## tetragonal Hf2ZrTiN4 in I4/mmm
r²SCAN results
density of states within about 0.4 eV of the Fermi level: 0.365 states/eV per atom

## rhombohedral Si2CGe in R3m, Sb incorporated on the Si sublattice (3-fold site), with 25% antimony
PBEsol results
density of states within about 0.4 eV of the Fermi level: 0.256 states/eV per atom

## Hf2Ta2VC5 in R3m, N substituting for C (site 4 of 5), 6.67% N
PBEsol results
density of states within about 0.4 eV of the Fermi level: 0.306 states/eV per atom

## hexagonal FeSe in P63/mmc, Bi substituting for Se, 1 in 16
PBEsol results
density of states within about 0.4 eV of the Fermi level: 1.156 states/eV per atom
spin polarisation near the Fermi level: -47.52 %
net spin moment of the cell: 40.98 μB
largest spin moment on one atom: 2.671 μB

## Sn4Cu3Au in P-3m1
r²SCAN results
density of states within about 0.4 eV of the Fermi level: 0.341 states/eV per atom

## SrSnP in P4/nmm, Sb substituting for Sn, 12.5% Sb
PBEsol results
density of states within about 0.4 eV of the Fermi level: 0.266 states/eV per atom

## B2 TiRu in Pm-3m
PBE results
density of states within about 0.4 eV of the Fermi level: 0.291 states/eV per atom

## Zr2MoRh3 in R-3m, Ta substituting for Zr, under -1.5% of biaxial strain in the (0001) plane ({111} on the underlying cubic axes), 1 in 8
RPBE results
density of states within about 0.4 eV of the Fermi level: 0.929 states/eV per atom

## rhombohedral Ta2V3Mn in R-3m
PBE results
density of states within about 0.4 eV of the Fermi level: 0.601 states/eV per atom

## monoclinic Sc3B5As8 in Pm, Se incorporated on the As sublattice (site 8 of 8), substitution level 1/16
r²SCAN results
density of states within about 0.4 eV of the Fermi level: 0.259 states/eV per atom

## orthorhombic Al4PAs2Sb in Cmmm
PBEsol results
density of states within about 0.4 eV of the Fermi level: 0.355 states/eV per atom

## cubic LiPt in Pm-3m, neutral interstitial N atom, cell size N_atoms = 32
PBE results
density of states within about 0.4 eV of the Fermi level: 0.384 states/eV per atom

## cubic W5Au3 in Im-3m
r²SCAN results
density of states within about 0.4 eV of the Fermi level: 0.947 states/eV per atom

## NbMoSe3Te in P3m1, neutral Mo interstitial, 24-atom cell
r2SCAN+rVV10 results
remark: doubtful: the average over energy may be far from the value at the Fermi level itself, and can even change the other way
density of states within about 0.4 eV of the Fermi level: 0.455 states/eV per atom

## monoclinic ZrTi3Si4 in Pm, Hf incorporated on the Zr sublattice, substitution level 1/4
vdW-DF-cx results
density of states within about 0.4 eV of the Fermi level: 0.370 states/eV per atom

## Zr2CSn MAX phase in P63/mmc, Sc substituting for Zr, 6.25% Sc
PBEsol results
density of states within about 0.4 eV of the Fermi level: 0.372 states/eV per atom

## orthorhombic Ti2RuCN2 in Imm2
PBE+D3(BJ)-ATM results
density of states within about 0.4 eV of the Fermi level: 0.247 states/eV per atom

## monoclinic Sn2Si3C2Ge3 in Cm, In incorporated on the Sn sublattice (3-fold site), substitution level 1/6
r²SCAN results
density of states within about 0.4 eV of the Fermi level: 0.117 states/eV per atom

## cubic HgReO3 in Pm-3m, In incorporated on the Re sublattice, substitution level 1/8
AM05 results
density of states within about 0.4 eV of the Fermi level: 0.515 states/eV per atom

## monoclinic LiAgTa2Te6 in C2/m
LDA results
density of states within about 0.4 eV of the Fermi level: 0.233 states/eV per atom

## Hf2WTiO8 in Cmmm
LDA results
remark: doubtful
density of states within about 0.4 eV of the Fermi level: 0.511 states/eV per atom

## monoclinic Sn4S3Se2Te3 in Pm, Br incorporated on the Se sublattice (site 1 of 2), substitution level 1/4
PBE+D3(BJ) results
density of states within about 0.4 eV of the Fermi level: 0.282 states/eV per atom

## A15 Ti3Ir, neutral Ir-on-Ti antisite defect, cell size N_atoms = 32
PBE results
density of states within about 0.4 eV of the Fermi level: 1.216 states/eV per atom

## fluorite-type PtIn2
PBE results
density of states within about 0.4 eV of the Fermi level: 0.422 states/eV per atom